Simulation summary

Q: What does r²SCAN + dilute-defect thermodynamics give for Al<sub>6</sub>Re [Cmcm] (0.2 at.% excess Al) (remark: this method missed its lab check on diffusion in compounds; a lower path may exist; may depend on the cell's size)?
A: The effective activation energy at 300 °C of diffusion by the divacancy, formation plus migration (along c) is 3.93 eV.